Computed values

Compound, Space group, Method, Result
KInP2, P21, r²SCAN+rVV10, density 3.22 g/cm³; energy above the convex hull of competing phases 19 meV/atom; cohesive energy 3.13 eV per atom
Hg₂Ta₃Se₆, P3m1, r²SCAN+rVV10, E_form -0.7 eV per atom
HfTiO₄, Pbcn, r²SCAN, volume per atom 11 Å3/atom
PtSbSe, P2₁3, "HSE06, intrinsic part, bands filled at 300 K", HSE06 SHC -200 ħ/e S/cm; SHC for spin along the spin-current direction (HSE06) 97 ħ/e S/cm